Simulation summary

previously adsorbate-free (110) face of rutile-structure GeO$_2$ loaded with 8.4 HCl per square nanometer, periodic surface cell, 1.07 nm² in area
functional: r2SCAN+rVV10
remark: from a provisional projection; sensitive to the slab's thickness
mean ICOHP of the intact back bonds to Ge before the modification (surface O bonded to 1 H of the added atoms): -7.64 eV
mean ICOHP of the intact back bonds to Ge after the modification (surface O bonded to 1 H of the added atoms): -5.61 eV